{"formula": "EuScO3", "sg": "R3c", "xc": "the free ion's multiplets", "free f ion's effective moment at 300 K [μB]": 3.1}